With HSE06@PBE, we obtain for cubic MgGa2N2F2 in F-43m, cubic a calculated Eg^dir of 1.372 eV.